{"formula": "amorphous InGaZnO4 of low density (5.53 g/cm³)", "case": "Zn atom (bonded to 4 O; 3.04 Å from the defect) at interstitial H (charge -1; as a hydroxyl; nearest metals Ga at 2.4 Å, In at 2.6 Å, In at 2.8 Å, Ga at 2.8 Å and In at 2.8 Å)", "xc": "HSE06 on r2SCAN geometries", "remark": "such values missed their lab check; a learned potential made the glass; the structure isn't a minimum in HSE06; metals trap two of the electrons, and in HSE06 such forms are almost never as stable as charge +1; includes a lasting rearrangement of the glass", "⁶⁷Zn NQCC (C_Q) [MHz]": -22.4}